First-principles data

Q: What does DD-PBE0 on HSE06 geometries give for Be on B's site next to N on B's site in h-BN in P63/mmc (at the measured lattice, charge 0, spin 1/2, about Cs symmetry, nucleus: N with 1 N at 1.40 Å and 2 B at 1.46 to 1.51 Å, 1.4 Å from the atom with the most spin)?
A: The ¹⁴N Fermi contact hyperfine constant is -0.41 MHz, the ¹⁴N anisotropic hyperfine constant b (A∥ = a + 2b) is 4.91 MHz, the e²Qq/h (¹⁴N) is 5.66 MHz and the net spin within the atom's Voronoi cell is 0.075 electrons.

Q: What does DD-PBE0 on HSE06 geometries give for the S_N-Li_Al complex in wurtzite aluminium nitride (charge 0, spin 1/2, about Cs symmetry, nucleus: N with 4 Al at 1.89 to 1.90 Å, 2.87 Å from the atom with the most spin, mean of 2 alike)?
A: The ¹⁴N Fermi contact hyperfine constant is 3.98 MHz, the ¹⁴N anisotropic hyperfine constant b (A∥ = a + 2b) is 2.82 MHz, the e²Qq/h (¹⁴N) is 0.25 MHz and the net spin within the atom's Voronoi cell is 0.049 electrons.